Computed values

r2SCAN run on MgSnN2 in Cm finished: ⟨d_NN⟩ (Sn site, 4-fold coordination) = 2.083 Å
r2SCAN run on Mg4CdHgSn2Se8 in Pm finished: ⟨d_NN⟩ (Sn site, 4-fold coordination) = 3.003 Å
r2SCAN+rVV10 run on Al2Sn2TeSe in P2/m finished: ⟨d_NN⟩ (Sn site, 4-fold coordination) = 2.696 Å
PBEsol run on tin dioxide in P21 finished: ⟨d_NN⟩ (Sn site, 4-fold coordination) = 1.953 Å
r2SCAN run on CdSnHg4Zn2Te8 in Cm finished: ⟨d_NN⟩ (Sn site, 4-fold coordination) = 3.064 Å
HSE06 run on Sn2HgZnS4 in Cm finished: ⟨d_NN⟩ (Sn site, 4-fold coordination) = 2.843 Å
PBEsol run on Mg4Sn4TeSSe6 in Cm finished: ⟨d_NN⟩ (Sn site, 4-fold coordination) = 2.943 Å
r2SCAN run on Cu4Sn2SeSTe4 in Cm finished: ⟨d_NN⟩ (Sn site, 4-fold coordination) = 2.715 Å
r2SCAN run on Cu2HgSnSeTe3 in Cm finished: ⟨d_NN⟩ (Sn site, 4-fold coordination) = 2.754 Å
PBEsol run on GeSnO4 in C2 finished: ⟨d_NN⟩ (Sn site, 4-fold coordination) = 1.945 Å
r2SCAN run on Mg8SnSi3O16 in Pm finished: ⟨d_NN⟩ (Sn site, 4-fold coordination) = 1.938 Å